According to r²SCAN, La4In5 (P63/mcm) has an electron occupation of the 5d subshell per lanthanum atom of 2.3, an occupied La 5d band center relative to the Fermi level of -1.65 eV, an electron occupation of the 4f subshell per lanthanum atom of 0.1, an occupied La 4f band center relative to the Fermi level of -0.97 eV, an electron occupation of the 5s subshell per indium atom of 1.2 and an occupied In 5s band center relative to the Fermi level of -5.16 eV.

At the r²SCAN level, AcZnSbO5 (C2/c) shows an electric field gradient Vzz at Sb of 3.36 ×10²¹ V/m², an EFG asymmetry parameter η at the Sb site of 0.62, a magnitude of CQ(Sb) of 44.1 MHz and a highest Sb NQR frequency of 12.4 MHz.